According to GGA-PBEsol, Cu$_{2}$RuY$_{8}$ (100) (space group C2/m) (film thickness 8.1 Å) has a workfunction of 3.10 eV.
At the SOGGA11 level, Pb on the Ag site in Al$_{3}$Zn$_{4}$AgBa$_{2}$ (space group P$\bar{4}$m2) (1/4 substitution) shows a near-Fermi-level density of states (DOS, window half-width ≈ 0.4 eV) of 0.515 states/eV per atom.
According to PET-OMat-S (machine-learned potential), YbGd2In3 (space group P-3m1) has an atomic volume of 26.9 Å³ per atom.
According to HSE, Pt substituting for Co in Ti3IrCo2 (space group P4/mmm) (1 in 8) has a near-Fermi-level density of states (DOS, window half-width ≈ 0.4 eV) of 0.387 states/eV per atom, a DOS spin polarization near E$_{F}$ of 55.80 % and a largest on-site spin moment of 1.889 μ_B.